First-principles data

We ran r2SCAN+rVV10 shifted to the HSE06 gap on CsRb2Hg2Br7 (I4/mmm) and found that its long-wavelength limit of the optical refractive index n∞ is 2.04, its high-frequency relative permittivity is 4.14, its n(589 nm) is 2.32, its birefringence in the long-wavelength limit is 0.015, its 589 nm birefringence is 0.115 and its direct absorption onset at α = 1 μm⁻¹ is 1.90 eV.